{"formula": "Ir-Co-Ni compound Ir2CoNi", "sg": "I-4m2, No. 119", "xc": "DFT-PBEsol", "bulk modulus B0 [GPa]": 327}
{"formula": "α-Ga2O3", "sg": "R-3c", "case": "-3.6% biaxial strain in the (10-10) plane", "xc": "BLYP", "total energy per atom referenced to zero strain [meV atom⁻¹]": 26.56, "avg. in-plane stress (+ = tension) [GPa]": -11.60}